First-principles data

| formula | symmetry | case | functional | ionization potential (IP) [eV] |
|---|---|---|---|---|
| Cd₆SSe₄Te | No. 5 | (100) surface plane, 19.4 Å thick | DFT (LDA) | 5.68 |